formula	space group	theory	birefringence	refractive index
Sn2O3	Pmn21	r2SCAN, of the electrons alone	0.358	2.369
MgIn₂Te₄ (magnesium indium telluride)	I-42m, tetragonal	r2SCAN, of the electrons alone, at long wavelengths	0.051	2.780
MgSe₂O₅ (magnesium diselenite)	Pbcn, orthorhombic	HSE06, of the electrons alone, at long wavelengths	0.030	1.803
F₂MoO₄Zn₂	C2, monoclinic	r2SCAN, of the electrons alone, at long wavelengths	0.314	2.116
STe	P3₂21, trigonal	r2SCAN, of the electrons alone	0.645	3.210
O2-lithium cobalt dioxide	P6₃mc, hexagonal	r2SCAN+U, of the electrons alone, at long wavelengths	0.530	2.300
BiLiS₂	C2/m, monoclinic	r2SCAN, of the electrons alone	0.802	3.383
BiTeCl	Pnma	r2SCAN, of the electrons alone, at long wavelengths	0.532	3.131